Simulation summary

compound & case & theory & remark & integrated IR absorption intensity per cell, polarised along the surface normal [km/mol] \\
\hline
α-cristobalite SiO2(101) surface with 4.9 single silanol groups per nm² & band of the rock of CH2 bonded to C and Mo (one mode per cell) at the reacting site after the step O-MoCl4* + AlEt3 → O-MoEtCl3* + AlEt2Cl (earlier: MoCl5 binds at O-H and loses Cl as HCl), simulation cell of 1.6 nm² & r²SCAN+rVV10 & not checked against measurements; the product may have lower forms & 0.0 \\